Q: What does r²SCAN give for the (-101) twin boundary in monoclinic HfO2?
A: The distance of closest approach between Hf atoms is 3.29 Å, the minimum interatomic distance between Hf and O is 2.04 Å and the distance of closest approach between O atoms is 2.50 Å.

Task: estimate the r²SCAN result for the symmetric tilt grain boundary in hcp Hf with tilt axis [1-210] and grain boundary plane (10-11).
Answer: minimum Hf-Hf internuclear distance 2.97 Å